Calculated properties

## reduced-density amorphous InGaZnO4 (ρ = 4.75 g cm⁻³), Zn atom (with a share of the trapped electrons; neighbours O at 1.97, 2.06 and 2.10 Å; nearest metal Ga at 2.45 Å; 2.72 Å from the defect) at interstitial H (charge -1; as a hydroxyl; nearest metals Zn at 2.6 Å, Zn at 2.7 Å, In at 3.0 Å, Ga at 3.5 Å and In at 3.8 Å)
DFT (r2SCAN) results
remark: not checked against measurements; a learned potential made the glass; the structure isn't a minimum in HSE06; metals trap two of the electrons, and in HSE06 such forms are almost never as stable as charge +1; includes a lasting rearrangement of the glass; without the cell's charged background, about 0.2 eV higher per unit of positive charge; with the core hole its sign may differ
initial-state Zn 1s binding energy relative to the average for zinc in the defect-free film: 0.62 eV
Zn 1s BE shift (initial state only, same atom, defective minus pristine): 0.90 eV

## indium zinc oxide (amorphous, 1 In per 5 Zn), Zn atom (bonded to 3 O and 1 H; to 4 O without the defect; 1.73 Å from the defect) at an O vacancy holding one H (charge +1; as H on metal; the missing O was bonded to 1 In and 3 Zn; nearest metals Zn at 2.1 Å, Zn at 2.2 Å, Zn at 2.4 Å, In at 2.4 Å and Zn at 3.1 Å)
DFT (r2SCAN) results
remark: not checked against measurements; a learned potential made the glass; without the cell's charged background, about 0.2 eV higher per unit of positive charge; with the core hole its sign may differ
initial-state Zn 1s binding energy relative to the average for zinc in the defect-free film: 0.47 eV
Zn 1s BE shift (initial state only, same atom, defective minus pristine): 0.42 eV

## gallium zinc oxide (amorphous, 1 Ga per 2 Zn), Zn atom (bonded to 4 O; 3.31 Å from the defect) at an O vacancy (charge 0; the missing O was bonded to 1 Ga and 3 Zn; nearest metals Ga at 1.4 Å, Zn at 1.6 Å, Zn at 2.2 Å, Zn at 2.3 Å and Zn at 3.2 Å)
DFT (r2SCAN) results
remark: not checked against measurements; a learned potential made the glass; with the core hole its sign may differ
initial-state Zn 1s binding energy relative to the average for zinc in the defect-free film: 0.11 eV
Zn 1s BE shift (initial state only, same atom, defective minus pristine): 0.05 eV

## gallium zinc oxide (amorphous, 1 Ga per 1 Zn), Zn atom (bonded to 5 O; 3.00 Å from the defect) at interstitial H (charge -1; as H on metal; nearest metals Ga at 1.6 Å, Zn at 2.2 Å, Ga at 2.5 Å, Zn at 2.9 Å and Zn at 3.0 Å)
DFT (r2SCAN) results
remark: not checked against measurements; a learned potential made the glass; usually not the lowest form at this charge; without the cell's charged background, about 0.2 eV higher per unit of positive charge; with the core hole its sign may differ
initial-state Zn 1s binding energy relative to the average for zinc in the defect-free film: -0.10 eV
Zn 1s BE shift (initial state only, same atom, defective minus pristine): 0.12 eV